Simulation summary

* amorphous Ni$_{55}$W$_{45}$ with one W atom replaced by Nb, mean over sites: RPBE on r2SCAN geometries (remark: the same calculation in r2SCAN missed its lab check; a learned potential made the glass; only 1 site gave a value; sites were chosen for an easy hop of the host's atom) excess activation energy of vacancy-mediated hopping over W's own (hop barrier difference less vacancy binding) -0.37 eV
* amorphous W$_{39}$Si$_{23}$N$_{38}$ with one W atom replaced by In, mean over sites: r²SCAN (remark: not checked against measurements; a learned potential made the glass; some hops differ from the host atom's; only 1 site gave a value; sites were chosen for an easy hop of the host's atom) excess activation energy of vacancy-mediated hopping over W's own (hop barrier difference less vacancy binding) -0.75 eV